Computed values

Crystal; Symmetry; Theory; Result; experiment
LaOHSe; P4/nmm; r²SCAN; "modulus of rigidity 12 GPa; elastic modulus 31 GPa"; -
CaLa2S4; I-42d; PBE; "modulus of rigidity 33.4 GPa; elastic modulus 85 GPa"; CaLa2S4 (cubic Th3P4 type, I-43d): Young's modulus 96 GPa (ceramic)
TiCd; P4/mmm; r²SCAN; "modulus of rigidity 48 GPa; elastic modulus 124 GPa"; -
KCuSb2TeSe3; Cmcm; r2SCAN+rVV10; "modulus of rigidity 14.5 GPa; elastic modulus 39 GPa"; -
EuPdH2; P4/mmm; r²SCAN; "modulus of rigidity 33 GPa; elastic modulus 87 GPa"; -
NaAl(CO3)2; R-3; r2SCAN+rVV10; "modulus of rigidity 55 GPa; elastic modulus 137 GPa"; -
scheelite-type ErVO4; -; PBE; "modulus of rigidity 60 GPa; elastic modulus 159 GPa"; -
YCo4Ge2; P42/mnm; PBEsol; "modulus of rigidity 88 GPa; elastic modulus 226 GPa"; -
KLaGeS4; P21; r²SCAN; "modulus of rigidity 13 GPa; elastic modulus 32 GPa"; -
Ti2AlN; P63/mmc; r²SCAN; "modulus of rigidity 130.2 GPa; elastic modulus 310 GPa"; shear modulus 124 GPa (MAX phase, hexagonal), Young's modulus 277 GPa (211 MAX phase)
Na2LiBe3As3; R3m; r2SCAN+rVV10; "modulus of rigidity 30 GPa; elastic modulus 74 GPa"; -
BaSrBe2O(BO3)2; P312; r2SCAN+rVV10; "modulus of rigidity 36.6 GPa; elastic modulus 99.7 GPa"; -
Ag2O3; Fdd2; PBE; "modulus of rigidity 33 GPa; elastic modulus 87 GPa"; -
fergusonite-type EuNbO4; -; r²SCAN; "modulus of rigidity 59 GPa; elastic modulus 155 GPa"; -
CeFe2Si2; I4/mmm; r²SCAN; "modulus of rigidity 68.3 GPa; elastic modulus 171 GPa"; -
AgNiCl3; R-3; r²SCAN; "modulus of rigidity 10 GPa; elastic modulus 27 GPa"; -
B2 YIr; Pm-3m; PBE; "modulus of rigidity 30 GPa; elastic modulus 83 GPa"; -
YSiTe; Pnma; r²SCAN; "modulus of rigidity 30 GPa; elastic modulus 75 GPa"; -
WRh6Pt2Zn; P2/m; r²SCAN; "modulus of rigidity 113 GPa; elastic modulus 296 GPa"; -
PbB6O4N4; C2; r²SCAN; "modulus of rigidity 41 GPa; elastic modulus 107 GPa"; -
Na3VO4; Pmn21; r²SCAN; "modulus of rigidity 17 GPa; elastic modulus 47 GPa"; -
HoPt2Ge2; P21/c; PBE; modulus of rigidity 31.2 GPa; -
NaOH; Pna21; PBE; "modulus of rigidity 12.3 GPa; elastic modulus 31 GPa"; -
VTcOsGe; F-43m; r²SCAN; "modulus of rigidity 121 GPa; elastic modulus 318 GPa"; -
Zr2Pd3ZnIn2; P-4m2; r²SCAN; "modulus of rigidity 34 GPa; elastic modulus 93 GPa"; -
LaNiIn4; Cmcm; r²SCAN; "modulus of rigidity 36.2 GPa; elastic modulus 93 GPa"; -
Tm3Sc4S8; R-3m; PBE; "modulus of rigidity 55 GPa; elastic modulus 136 GPa"; -
C15b Laves phase MgCu4Sn; -; r²SCAN; "modulus of rigidity 65 GPa; elastic modulus 164 GPa"; -
NbFeB; P-62m; PBE; "modulus of rigidity 162 GPa; elastic modulus 403 GPa"; -
NiGe; P4/nmm; r²SCAN; "modulus of rigidity 52 GPa; elastic modulus 139 GPa"; -
Rb2Li4Te3; I4/mmm; r²SCAN; "modulus of rigidity 13 GPa; elastic modulus 33 GPa"; -
SrCu2O2; I41/amd; r²SCAN; "modulus of rigidity 29 GPa; elastic modulus 79 GPa"; -